Simulation summary

Q: What does r2SCAN-L give for HfFeGe (P4/nmm)?
A: The density of states within about 0.2 eV of the Fermi level is 0.654 states/eV per atom.

Q: What does mTASK give for galena (PbS) (Fm-3m)?
A: The calculated widest gap near the Fermi level is 1.458 eV and the calculated gap between filled and empty levels is 1.458 eV.
As measured, it has a band gap of 0.41 eV (direct).

Q: What does r2SCAN+SOC give for triclinic Ca3PtZn3 (P-1, No. 2)?
A: The density of states within about 0.4 eV of the Fermi level is 0.563 states/eV per atom.

Task: estimate the r2SCAN result for Ca3Ir2B (C2/c).
Answer: density of states within about 0.4 eV of the Fermi level 0.437 states/eV per atom